| Formula | Space group | Case | observed | Method | Remark | Result |
|---|---|---|---|---|---|---|
| Zn3Al2S6 | R3 | - | - | r2SCAN+rVV10 | - | total magnetic moment per atom 0.00 μB per atom |
| La2Rh(112) | Pnma | - | - | r²SCAN | - | E_surf 0.83 J m-2 |
| Zr6ZnSn | Pm-3 | - | - | isotropic Eliashberg theory in r2SCAN | - | r2SCAN-based critical temperature within the isotropic Migdal–Eliashberg formalism 3.9 K |
| Ca2CuAl2 | Immm | - | - | r²SCAN | - | mass density 2.86 g/cm^3; formation energy with respect to competing phases 47 meV atom⁻¹; cohesion energy 3.30 eV per atom; total DOS at the Fermi energy 0.44 per eV per atom |
| Ca2V3O8 | C2/m | - | - | Boltzmann equation in the hybrid HSE06 | without scattering by spins, k-mesh untested | ratio of the largest to the smallest principal lattice thermal conductivity at 300 K calculated with the HSE06 hybrid functional 1.21; lowest principal lattice thermal conductivity κ_lat at T = 300 K with the HSE06 hybrid functional 4.72 W m⁻¹ K⁻¹; average lattice thermal conductivity at 300 K from the Boltzmann transport equation (HSE06) 5.12 W m⁻¹ K⁻¹ |
| LiCaSn | P-6m2 | - | - | r²SCAN | - | B0 35 GPa |
| ordered Ba0.5Ca0.5O | Pnma | - | - | r²SCAN | - | r2SCAN electronic dielectric constant 3.79 |
| Fe9O10 | P-1 | - | - | HSE | - | volume 10.3 Å3/atom |
| Li3ZnAl2(101) | I4_1/amd | - | - | r²SCAN | - | work function 3.49 eV |
| LuZn3P3 | P63/mmc | gap: HSE06, wavelength: 589, thickness: 500 | - | r2SCAN with independent particles and HSE06's gap, at long wavelengths | - | long-wavelength refractive index (IPA) 3.28; IPA birefringence Δn(0) in the static limit 0.017 |
| La3TiO | Pm-3m | - | - | r2SCAN+rVV10 | - | maximum magnetic moment on an individual atom 1.92 μ_B; saturation magnetisation μ_0M_s 0.00 T; abs((N_↑ − N_↓)/(N_↑ + N_↓)) at EF 0.00 %; energy advantage of parallel spin alignment over the best alternative arrangement -127 meV per magnetic atom |
| bcc Co | - | - | Co (face-centered cubic, Fm-3m): formation enthalpy 0.11 kcal/mol (298 K, relative to hexagonal Co) | OFR2 | - | formation energy per atom 0.05 eV per atom |
| β-ZnP2(210) | - | - | - | r2SCAN+rVV10 | - | E_surf 0.85 J m-2 |
| CaTi2O4 | Cmcm | (130) surface | - | r2SCAN+rVV10 | - | work function 1.41 eV |
| Cs2HfCl4F2 | C2/m | - | - | r2SCAN+rVV10 | - | modulus of elasticity in shear 6 GPa; Young's modulus 15 GPa |
| CaMgF4 | C2/c | - | - | r2SCAN, of the electrons alone, at long wavelengths | - | birefringence δ 0.017; n 1.442 |
| Cr2S3 | P-31c | - | density 3.87 g/cm³ (hexagonal); Cr2S3 (phase not stated): cohesive energy 4.05 eV per atom (heats of formation) | r²SCAN | - | mass density 3.85 g/cm^3; formation energy with respect to competing phases -50 meV atom⁻¹; cohesion energy 4.21 eV per atom |
| PrNdTe | I4/mmm | - | - | r²SCAN | - | Ep,mid/Ep,max of the three principal plasma energies 1; fraction of incident solar radiation absorbed by a flat surface 43 %; T_vis (daylight, 10 nm thick film) 36 %; plasmonic quality factor −ε1/ε2 at 633 nm 0.38; reflectivity R(λ = 633 nm) 58 %; difference in %R between polarizations (λ = 633 nm) 19 points |
| orthorhombic Ba2In2O5 | - | - | - | phonons at Γ and the response to a field (r2SCAN) | - | static dielectric constant used in AMSET 14.3; ħω_po 50 meV |
| gamma-Sn3N4 | - | temperature: 300 | - | Boltzmann equation in the hybrid HSE06 | - | average lattice thermal conductivity at 300 K from the Boltzmann transport equation (HSE06) 45.16 W m⁻¹ K⁻¹; HSE06-BTE phonon thermal conductivity at 300 K, minimised over all directions 45.16 W m⁻¹ K⁻¹; lattice thermal conductivity anisotropy ratio κ_max/κ_min at 300 K (BTE, HSE06) 1.00; phonon ⟨Γ/ω⟩ at 300 K (HSE06, BTE) 0.72 %; wave-like tunneling fraction of κL at 300 K from the Boltzmann transport equation with HSE06 1.53 % |
| Sc4TiNi5(112) | P4/mmm | no spin | - | r²SCAN | - | E_surf 1.65 J m-2 |
| Mg2ZnTe3 | Cmc2_1 | - | - | r2SCAN with independent particles and HSE06's gap, at long wavelengths | - | IPA birefringence Δn(0) in the static limit 0.021; long-wavelength refractive index (IPA) 2.41 |
| Al2SiTe | I-42d | - | - | r²SCAN | - | r2SCAN λep at a hole doping of 0.1 h⁺/atom 0.53; logarithmic average phonon frequency ω_log at 0.1 holes per atom in r2SCAN 15.8 meV; anisotropic Tc at a doping of 0.1 holes per atom (r2SCAN) 2.1 K; r2SCAN superconducting transition temperature at a doping of 0.1 holes per atom 2.2 K |
| D019 Fe3Ge | - | - | - | r²SCAN | - | width of the spectral range with hyperbolic behavior 0.00 eV; CIE 1976 a,b chroma 1; CIE 1976 lightness (L*) 79; a* (+ red, − green) -1; yellowness (b*) 1; minimum plasma energy over polarizations 4.61 eV |
| Li3Cd | I4/mmm | - | - | r²SCAN | - | electrical resistivity due to phonon scattering at 300 K along the least resistive direction 11.54 μΩ-cm |
| Cu7V6O19 | P-1 | - | - | r2SCAN+U | - | maximum magnetic moment on an individual atom 0.66 μ_B; saturation magnetisation μ_0M_s 0.00 T; energy advantage of parallel spin alignment over the best alternative arrangement -4 meV per magnetic atom |
| rhombohedral Sb2Te3 | R-3m | temperature: 300 | - | Boltzmann equation in r2SCAN+rVV10 | - | ⟨Γ/ω⟩ (phonon BTE, r2SCAN, 300 K) 3.29 %; off-diagonal share of the lattice thermal conductivity at 300 K from r2SCAN Boltzmann transport 10.11 % |
| Nb3SeS3 | P6_3/m | - | - | r2SCAN+rVV10 | - | total magnetic moment per atom 0.00 μB per atom |
| Na8Au3 | R-3m | - | - | r2SCAN+rVV10 | - | total magnetic moment per atom 0.00 μB per atom |
| Nd5GeSe4 | I4/m | - | - | r²SCAN | - | volume 27.1 Å3/atom |
| AgGaTeS(010) | Cc | - | - | r2SCAN+rVV10 | - | E_surf 0.44 J m-2 |
| AlSiO3 | P-31m | temperature: 300, grain: 20, mass of: Al, mass: 69.7 | - | Boltzmann equation in r2SCAN, with Al's mass set to 69.7 | - | average lattice thermal conductivity at 300 K for a grain size of 20 nm (BTE, r2SCAN, atomic mass of one element modified) 7.65 W m⁻¹ K⁻¹ |